First-principles data

[LDA] hexagonal Cu2Si [#189]: mean density of states in a window of roughly ±0.2 eV centred on EF = 0.213 states/eV per atom
[SevenNet-l3i5 (machine-learned potential)] monoclinic Sr4CdCuP2As2 [#6]: bulk modulus = 37 GPa